We ran r2SCAN on Bi3PbIn4 (100) [#140] and found that its work function is 3.96 eV.

When ordered In0.75Ga0.25P (100) [#215] is calculated with r2SCAN+rVV10, the work function is 4.78 eV.

We ran r2SCAN on AgPtCa2 (20-1) [#11] and found that its work function is 3.01 eV.

When Ta5Ge3 (101) [#140] is calculated with r2SCAN, the work function is 4.22 eV.

We ran r2SCAN on Zr2MnSe4 (001) [#12] and found that its work function is 4.06 eV.

We ran r2SCAN on Sn3Au2Ba3 (021) [#63] and found that its work function is 2.36 eV.

We ran r2SCAN on In2CuSm (112) [#63] and found that its work function is 3.89 eV.

We ran r2SCAN on the (103) surface of Ti3CN2 [Immm] and found that its work function is 3.11 eV.

When Al3MgNa (112) [#119] is calculated with r2SCAN, the work function is 3.35 eV.

When NiCoLaAs2 (101) [#129] (no spin) is calculated with r2SCAN, the work function is 2.87 eV.

When the (105) surface of ThCr2Si2-type LaCo2P2 [I4/mmm] is calculated with r2SCAN, the work function is 3.13 eV.

We ran r2SCAN on NiMgP (210) [#62] (no spin) and found that its work function is 4.21 eV.

When TiGeSi (010) [#63] is calculated with r2SCAN, the work function is 4.16 eV.

We ran r2SCAN+rVV10 on SnInTe2 (10-14) [#166] and found that its work function is 4.45 eV.

We ran r2SCAN on Mo2TaB2 (100) [#127] and found that its work function is 4.43 eV.

When InLa2 (11-20) [#194] is calculated with PBEsol, the work function is 3.24 eV.